Compound	Space group	System	Theory	Result
Al31BiSb16As16	P2	no spin	HSEsol	volume 25.8 Å^3/atom
PbHf2O5 (lead hafnium oxide)	P-1	-	r2SCAN meta-GGA	calculated VBM–CBM gap 3.17 eV
AgZn7Ta16O48 (silver zinc tantalum oxide)	Cm	-	r²SCANh	volume 11.5 Å^3/atom
MoSeCl	P-1	-	r²SCAN+rVV10	ρ_calc 5.54 g cm⁻³; E_compound − E_competing phases 33 meV per atom; crystal binding energy relative to isolated atoms 4.28 eV per atom
VO[BO2F(OH)]	P2_12_12_1	-	r²SCAN+U+rVV10	ρ_calc 3.23 g cm⁻³; E_compound − E_competing phases 17 meV per atom
Ca4AlSi3 (calcium aluminum silicide)	P-1	-	r2SCAN meta-GGA	net magnetic moment μ 0.00 μ_B/atom
BiCu4AsI4	R3m	-	the study of doping limits (r²SCAN+rVV10, against HSE06's band edges)	n-type Fermi-level limit below EC 1.36 eV
Pd2AlO6 (palladium aluminum oxide)	Pbcn	(130) surface	r2SCAN meta-GGA	specific surface energy 1.29 J m-2
Mg4ThN4 (magnesium thorium nitride)	I4/m	-	r2SCAN meta-GGA	formation enthalpy -1.10 eV per atom
Cu-Au-Al compound CuAu3Al2	Pmc2_1	-	r2SCAN meta-GGA	net magnetic moment μ 0.00 μ_B/atom
CuAlTe2 (copper aluminum ditelluride)	I-42d	-	HSE06 with spin-orbit coupling where it matters, at 300 K	hole density-of-states effective mass (HSE06) 0.52 m_0
Sc5Te6 (scandium telluride)	C2/m	-	r²SCAN+rVV10	formation enthalpy -1.41 eV per atom
BaSr2IF5	P4/nmm	-	r2SCAN meta-GGA	calculated smallest valence-to-conduction band separation at the same k-point 4.47 eV
Ba7Ge4Te5	Pm	-	r2SCAN meta-GGA	formation enthalpy -1.45 eV per atom
HfNbC2 (hafnium niobium carbide)	P4/mmm	face: (0 0 1)	r2SCAN meta-GGA	E_surf of the energetically most favourable (001) termination 1.73 J m-2; work function Φ of the (001) surface (lowest-energy termination) 3.56 eV
CaMg3O4 (calcium magnesium oxide)	R-3m	Cu_i	r²SCAN, against HSE06's band edges	energy separation between the deepest defect level and the nearest band edge 1.24 eV